Computed values

formula; functional; remark; result
Zr–Hf–O–N glass (33.7 at.% Zr, 3.3 at.% Hf, 40.9 at.% O and 22 at.% N); DFT-r2SCAN; a learned potential made the glass; static relative permittivity ε_r 26.5
amorphous In87W13 oxide; DFT-r2SCAN; a learned potential made the glass; static relative permittivity ε_r 20.3
Si–Zr–O–N glass (33.9 at.% Si, 3.8 at.% Zr, 36.1 at.% O and 26.2 at.% N); r2SCAN with HSE06's shift; a learned potential made the glass; "computed band gap energy by the Tauc method 4.00 eV; index of refraction at 633 nm 1.798"
Ta–Hf–O glass (26.3 at.% Ta, 2.6 at.% Hf and 71.1 at.% O); r2SCAN+rVV10; a learned potential made the glass; "mass density ρ_m 7.700 g/cm^3; Young's modulus E 101 GPa; mean coordination of the cations 5.70; bond length (mean) 1.975 Å; formation energy -3.08 eV/atom"